## ZrTaSi in I4/mmm
HSE06 results
density of states within about 0.2 eV of the Fermi level: 0.349 states/eV per atom

## Nb2VRh in P4/mmm, +4.5% biaxial strain in the (001) plane
revTPSS results
density of states within about 0.2 eV of the Fermi level: 0.975 states/eV per atom
mean Fermi velocity: 3.027 10⁵ m/s
energy relative to the unstrained cell: 58.02 meV/atom
mean in-plane stress, positive in tension: 12.62 GPa